Calculated properties

binary-encounter-Bethe (BEB) theory on Hartree-Fock orbitals with an ωB97M-V threshold gives gaseous Sn(OMe)4 (name: tetramethoxotin) (remark: this method missed its lab check) a maximum total electron-impact ionization cross section of 20.7 Å². r2SCAN ΔSCF on r2SCAN+rVV10 geometries gives a C atom (in C8H21N2Sn; bonded to 3 C and Sn) of the adsorbed product of the step O-H* + Sn(tBu)(NMe2)3 → O-Sn(tBu)(NMe2)2* + HNMe2 on hydroxylated α-cristobalite SiO2(101) (single silanols, 4.9 OH/nm²) (coverage 0.61 per nm²) (remark: its lab check passed, but had no case like this; the product may have lower forms) a C 1s binding energy (referenced to the vacuum level of the adsorbate-free surface, calibrated to one measured line) of 290.75 eV. PBEsol gives wurtzite GaN with Ca on 4.17% of the cation sites and Ge on 4.17% of the cation sites (stress-free, one quasi-random Ga44Ca2Ge2N48 cell, single domain) (remark: not checked against measurements) an e33 piezoelectric coefficient of 0.78 C m⁻², an e31 piezoelectric coefficient of -0.42 C m⁻², an e15 piezoelectric coefficient of -0.31 C m⁻² and an e31,f of -0.63 C m⁻². r2SCAN with a full core hole predicts that an O atom (neighbours Ga at 1.82 Å (which has 4 O), Ga at 1.94 Å (5 O), Ga at 1.96 Å (5 O); 2.17 Å from the defect) at an O vacancy (charge +2; the missing O was bonded to 2 In and 1 Ga; nearest metals Ga at 2.1 Å, In at 2.2 Å, In at 2.4 Å, Ga at 2.9 Å and Ga at 3.4 Å) in non-crystalline In-Ga oxide of metal composition In:Ga = 1:2 (1 eV broadening, energy scale calibrated to ZnO's measured peak) (remark: such values missed their lab check; a learned potential made the glass) has an oxygen K-edge XAS onset (0.25 Mb cross-section threshold) of 532.73 eV, a normalized first moment of the O K-edge XAS spectrum over 528–548 eV of 538.84 eV, an E_peak (O K-edge XAS, peak 1 of 3) of 535.0 eV, an E_peak (O K-edge XAS, 2nd of 3 peaks) of 537.3 eV and a position of the 3rd of 3 oxygen K-edge X-ray absorption peaks of 546.2 eV. r2SCAN molecular dynamics gives the recoil ejection of C from the surface of bare diamond(100), with symmetric dimers (2×1) (kick along the outward normal to the C atom, which has 3 C-C bonds to the surface and is outermost, 1.01 nm² cell at 0 K) (remark: not checked against measurements) an estimated outward kinetic energy Ek retained by the carbon atom after ejection by a recoil of 13.01 eV of 0.01 eV and an estimated outward kinetic energy Ek retained by the carbon atom after ejection by a recoil of 15.77 eV of 3.60 eV. PBEsol on HSE06 geometries gives C on Si's site next to O on C's site in 4H-SiC (P63mc) (4H polytype, charge +1, spin 1/2, on the hexagonal site of C and the quasi-cubic site of Si, about Cs symmetry, nucleus: Si with 4 C at 1.87 to 1.93 Å, 3.04 Å from the atom with the most spin, mean of 2 alike) (remark: the isotropic part lacks core polarization) a ²⁹Si Fermi contact term of -13.5 MHz and an anisotropic ²⁹Si hyperfine constant b (A∥ = a + 2b) of -2.22 MHz. RPBE on r2SCAN geometries gives migration of the Au interstitial in hexagonal vanadium nitride (P-6m2) (remark: not checked against measurements) a barrier to migration parallel to the (001) plane of 1.17 eV, a 3D migration barrier of 1.35 eV and a dissolution energy of Au at the rate-limiting saddle point (reference: bulk gold) of 16.07 eV. transition-state theory on RPBE//r2SCAN+rVV10 predicts that the etch step (*Ge)3Ge(OCH3) + HCl(g) → (*Ge)2GeCl(OCH3) + *GeH (HCl breaking the Ge-Ge back bond) on Ge(111) with every top Ge atom bearing a single H (1.25 nm² cell) (remark: r2SCAN+rVV10 missed its lab check on barriers) has a log10 of the rate of passing over the activation barrier in s⁻¹ per available site, gas reactant at 1 Torr, 25 °C of -29.7, a log10 of the rate of passing over the activation barrier in s⁻¹ per available site, gas reactant at 1 Torr, 250 °C of -15.6 and a log10 of the rate of passing over the activation barrier in s⁻¹ per available site, gas reactant at 1 Torr, 600 °C of -8.0. TASK predicts that a Si vacancy with added H near the interface of amorphous SiO2 on amorphous InGaZnO4 (1.8 Å into the amorphous SiO2 from interface 1) (remark: one site in one model; includes a wider rearrangement of the stack; the same calculation in HSE06 missed its lab check) has a defect level (+1/-1) above EV of a-InGaZnO4 of 1.85 eV. r2SCAN gives layered hexagonal GaN doped with 16.7 cat% Sb, held flat (stress-free, one quasi-random Ga40Sb8N48 cell) (remark: not checked against measurements) a total energy difference with respect to the wurtzite phase of 373.0 meV per formula unit. r2SCAN-D4/SMD//B3LYP-D4 predicts that the SiH(SiH3)2–Cl + HF reaction in water (Si–Cl cleavage, cluster model of Si following a halogen etch) (3 further explicit waters, etchant at 1 mol/L, associative path) (remark: this method missed its lab check; in ωB97M-V/SMD it lies below a neighboring minimum, so is no barrier from that side) has a ΔG of TS2 vs. separated reactants (H transfer, 25 °C) of -1.5 kJ mol⁻¹. HSE06 gives Be on Si's site in Si2CN4 (Aea2) a closest beryllium–nitrogen distance, charge state +1 of 1.66 Å, a displacement of Be from the lattice site in charge state +1 of 0.06 Å, a closest beryllium–nitrogen distance, charge state 0 of 1.67 Å, a displacement of Be from the lattice site in charge state 0 of 0.10 Å, a closest beryllium–nitrogen distance, charge state -1 of 1.69 Å and a displacement of Be from the lattice site in charge state -1 of 0.13 Å. r2SCAN predicts that Fe(Al) in cubic purple plague (Fm-3m) (remark: not checked against measurements) has a solution energy of Fe relative to bulk Fe and bulk Al of 1.59 eV. RPBE on rescaled r2SCAN geometries gives P bound to the Co vacancy in cubic cobalt disilicide (Fm-3m) (P next to 8 Si, including the vacancy's formation, P taken from PH3 with release of H2, removed Co referred to the pure element) (remark: not checked against measurements) a solution energy E_sol excluding zero-point energy of 1.71 eV and an energy of solution corrected for zero-point vibrations using r2SCAN frequencies of 1.53 eV. optB88-vdW//rev-vdW-DF2 predicts that CH2C(C)CH on Al/Cu-terminated θ-CuAl2(101) (remark: the same calculation in rev-vdW-DF2 missed its lab check) has a ΔE_form (ref. CH4(g) and H2(g)) of 5.08 eV. harmonic transition-state theory on optB88-vdW//rev-vdW-DF2 gives the reaction Ru(acac)2(CO)2* + H* → Ru(acac)(CO)2* + Hacac* on Ru(10-15) (Hacac: acetylacetone (enol), acac: acetylacetonate) (remark: the same calculation in rev-vdW-DF2 missed its lab check on barriers; a lower path, on which other bonds change too, may exist; the barrier may be far too high, as the path may not begin at the reactant's lowest pose; only an estimate, as no saddle converged) a common logarithm of the rate constant of the forward reaction in s⁻¹ per site, at 200 °C and unit coverages of 6.2, a common logarithm of the rate constant of the forward reaction in s⁻¹ per site, at 300 °C and unit coverages of 7.7 and a common logarithm of the rate constant of the forward reaction in s⁻¹ per site, at 400 °C and unit coverages of 8.8. PBEsol gives Ni_Al at the Σ5 (310)[001] STGB of CsCl-type RhAl (one solute atom per 0.84 nm²) (remark: not checked against measurements) a solute-induced change in the work of separation per solute atom in the Rice-Wang model, lowest-energy site on either fracture surface (negative = embrittling) of 0.81 eV. r2SCAN+rVV10 gives polar Pca2₁ ZrO2 with cation-site fractions of 3.12% Mg and 3.12% Mo (stress-free, one quasi-random Zr30MgMoO64 cell, uniform polarization reversal with the polar and spacer layers swapping roles) (remark: not checked against measurements; the band's highest image may be no saddle; another path to the same state is lower) an energy barrier to polarisation reversal, ΔEb of 87.5 meV per formula unit. PBEsol predicts that Pd(i) in ZB indium phosphide (in the lowest form on its migration path) (remark: the same calculation in r2SCAN missed its lab check) has a defect relaxation volume for q = 0 of 7.3 Å^3. optB86b-vdW on r2SCAN geometries predicts that Ga migration by the interstitial mechanism in V2AlC (P63/mmc) (remark: not checked against measurements) has a barrier to migration parallel to the (001) plane of 0.20 eV, an upper bound on the migration barrier for three-dimensional diffusion of 6.31 eV and a dissolution energy of Ga at the rate-limiting saddle point (reference: bulk gallium) of 3.17 eV. ωB97M-V//ωB97X-D3(BJ) predicts that the product-side complex on the gas-phase abstraction pathway from Al(C2H5)3 + O to Al(C2H4)(C2H5)2 + OH (triplet) (remark: not checked against measurements) has an enthalpy change from the free reactants at 298 K of -287.9 kJ mol⁻¹. ωB97M-V/SMD//B3LYP-D4 gives acetic acid-induced Ta–O scission in TaO(OH)2-OTaO(OH)2 (a cluster mimicking Ta2O5) in aqueous medium (3 further explicit waters, etchant at 1 mol/L, an alternative to the lowest path found, a path on which the metal first binds the new group) (remark: this method missed its lab check; the metal has fewer neighbors than in many solids, so may react far more easily than its film; the metal may hold too few waters; ωB97M-V's barriers on metals are below measured ones; forms with a further bridge, which can be much lower, were left out) a free energy of activation ΔG_act (25 °C, max. rise from reactants or any prior minimum) of 53.4 kJ mol⁻¹. r2SCAN predicts that H interstitial close to the Ge(001)/HfO2 interface (0.4 Å into the Ge from interface 2, the lower (001) face of Ge against HfO2, bonded to 1 O at charge +1, bonded to 1 O at charge -1, Fermi level at the VBM of Ge, against H2 molecules) (remark: one site in one model; its depth differs with its charge; not checked against measurements) has a formation energy (q = +1) of -0.83 eV. HSE06 gives the W(Hf)–V(Hf) pair in HZO (Pc) (polar orthorhombic phase, Hf and Zr in alternate (001) planes, charge -1, spin 1/2, about C1 symmetry, nucleus: O with 1 Hf at 2.12 Å, 1 Zr at 2.15 Å and 1 O at 2.23 Å, with the most spin) (remark: this charge is never the stable one) a ¹⁷O principal hyperfine coupling constant (smallest in magnitude) of 78.3 MHz, a ¹⁷O A-tensor eigenvalue of intermediate magnitude of 80.0 MHz, an oxygen-17 hyperfine interaction tensor eigenvalue farthest from zero of -297 MHz and a core-polarization contribution to the ¹⁷O isotropic hyperfine coupling constant of 108 MHz. HSE06 gives Rh(Mg) in cubic magnesium oxide (Fm-3m) (net spin 1 μB at charge 0 and 2 μB at charge -1) a mass-weighted displacement ΔQ between charge states 0 and -1 of 1.58 amu^½ Å and a largest atom displacement on changing charge state, 0/-1 of 0.16 Å. RPBE ΔSCF on r2SCAN+rVV10 geometries gives a surface Ta atom (bonded to 3 N, and to O and 2 C of the adsorbate; 0.1 Å above the adsorbate-free surface's top heavy atom) beside reacted Mo(CO)6 (split into C5MoO5 (on Ta) and CO (on Ta)) on bare θ-TaN(0001), ending in Ta (coverage 1.12 per nm²) (remark: its lab check passed, but had no case like this; the surface is metastable, as it has a lower form; other products may be lower) a Ta 4f7/2 core-level shift with respect to the substrate line of 0.08 eV. optB88-vdW on rev-vdW-DF2 geometries gives an ordered monolayer of the carboxylic acid C11H5F17O2 (R-COOH → RCOO* + ½ H2, R = 1H,1H,2H,2H-perfluorodecyl) on clean Re(0001) (3.05 molecules per nm², 1 per cell) (remark: not checked against measurements; noisy by about 0.05 eV) a work function of the unfunctionalized surface of 5.25 eV. PBEsol gives an individual W adatom on Rh(111) in the presence of 0.25 ML of coadsorbed N (remark: the added element's arrangement is assumed) an adatom–N bond length (shortest) at the most stable site of 1.91 Å, a had at the global-minimum site (zero at the clean surface's outermost atom) of 0.87 Å, a net Bader charge at the lowest-energy adsorption site of 1.76 e and an adatom spin moment magnitude (Hirshfeld) at the preferred adsorption site of 0.00 μ_B. r2SCAN+rVV10 gives the reaction Si-O + H2S → Si-SH + H-O of one molecule with one Si-O bond in Si32C16O48H32 supercell representing OSG (SiCOH) with one CH2 bridge per three oxygen bridges (at one 1.64 Å bond picked for a low transition state, with the attacked Si bonded to 3 O and 1 C, and the leaving O to 2 Si at an angle of 135° to the bond) (remark: the glass is a bond-switching model) a ZPE correction to the energy of the reactant complex (relative to the isolated molecule and pristine glass) of 0.06 eV and a ZPE correction to the reaction energy (from the gas-phase molecule and pristine glass) of 0.13 eV. PBEsol ΔSCF on HSE06+D3(BJ) geometries predicts that an O atom (bonded to 2 Si at 1.62 Å with an angle of 129°; 5.3 Å from the defect's centre; 6.3 Å into the amorphous SiO2 from the interface) at an O vacancy (charge 0; 2.7 Å into the amorphous SiO2 from the interface) in a stack of SiO2 (amorphous) on MoS2 (monolayer) (remark: atoms' shifts narrowly missed their lab check; one small model of the interface) has a ΔBE (O 1s, same atom, with defect minus without) of 0.01 eV, an initial-state contribution to the O 1s core-level shift relative to the same atom without the defect of 0.02 eV and a contribution of final-state screening to the oxygen 1s XPS shift compared with the same atom without the defect of -0.01 eV. TASK on r2SCAN geometries gives InAs (F-43m) with Ca on 1.56% of the In sites (2.8×10²⁰ cm⁻³) (periodic array of neutral dopants, at the undoped r2SCAN+rVV10 lattice, no spin-orbit coupling) (remark: the same calculation in HSE06 missed its lab check) a theoretical Eg(doped) − Eg(undoped), taken between host-like band edges of 0.050 eV. PBEsol on r2SCAN geometries predicts that the tellurium recoil atom in antimony telluride (tetradymite structure, bonded to 6 Sb, 140-atom cell at 0 K, at r2SCAN+rVV10's lattice, kicked along [0.07 -1 0.93 0.13], 47° from pointing at a bonded neighbour, on a line that passes 1.9 Å from the Te atom 4.0 Å ahead, one trajectory after a recoil of 13.1 eV) (remark: not checked against measurements) has a stored energy of the relaxed damage of 3.88 eV.